First-principles data

Task: estimate the PW91 result for 2H-GaSb.
Answer: lowest optical phonon at the zone centre (negative if imaginary) 38.83 cm⁻¹

Task: estimate the MACE-MPA-0 (machine-learned potential) result for Cd2 Hf1 O6 Ti1 (space group #146).
Answer: lowest optical phonon at the zone centre (negative if imaginary) 59.65 cm⁻¹

Q: What does PET-OMat-S (machine-learned potential) give for ZrTiSi2 (space group Pmc21)?
A: The lowest optical phonon at the zone centre (negative if imaginary) is 144.6 cm⁻¹.

Task: estimate the MACE-MPA-0+D3(BJ) (machine-learned potential) result for Al2 Cd1 O6 Sn1 (space group #164).
Answer: lowest optical phonon at the zone centre (negative if imaginary) 64.04 cm⁻¹